Task: estimate the LDA result for VSTe in P-3m1 (remark: doubtful).
Answer: elastic constant C44 10.81 GPa and Poisson's ratio (Hill average) 0.289